Simulation summary

Crystal; Space group; Functional; D(E) averaged from about 0.4 eV below to about 0.4 eV above EF [states/eV per atom]
NiSn4; Fmmm; r²SCAN; 0.453